Simulation summary

Within r2SCAN+D3(BJ)-ATM, a silicon-for-phosphorus substitution (SiP) in ordered In0.5Al0.5P0.25As0.75 (No. 115) (1-in-4 replacement) (remark: doubtful) is found to have a M_tot per cell of 0.268 Bohr magnetons and a highest spin magnetic moment among all atomic sites of 0.066 Bohr magnetons. A cadmium-for-copper substitution (CdCu) (next to 4 Au, 4 Cu and 4 Zn) in Au2Cu3Zn3 (No. 47) (1-in-12 replacement) was studied in r²SCAN, where its substitution energy E_sub equals 0.26 eV.